BaSe$_{3}$ (P$\bar{4}$2$_{1}$m, No. 113) was studied in r2SCAN+rVV10, where its electron effective mass equals 0.57 mₑ. MoNb$_{2}$Mg$_{2}$O$_{8}$ (C2/c, No. 15) was studied in r2SCAN+U shifted to the HSE06 gap, where its n$_{∞}$ equals 2.51, its high-frequency dielectric constant equals 6.32, its refractive index at a wavelength of 589 nm equals 2.16, its zero-frequency electronic birefringence Δn(0) equals 0.330, its optical birefringence at 589 nm equals 0.328 and its absorption threshold for vertical transitions at α = 1 μm⁻¹ equals 1.43 eV. Ni2CuGa (P4/mmm) was studied in DFT-r2SCAN, where its DOS(E$_{F}$) equals 0.28 per eV per atom. Ga$_{3}$RuSc$_{3}$Ge$_{2}$ (P$\bar{6}$2m, No. 189) was studied in DFT-r2SCAN, where its abs. cross section per particle volume (small sphere in water, 400–700 nm) equals 8.4 μm²/μm³ and its abs. cross section per particle volume (small sphere in water, 700–1350 nm) equals 3.6 μm²/μm³.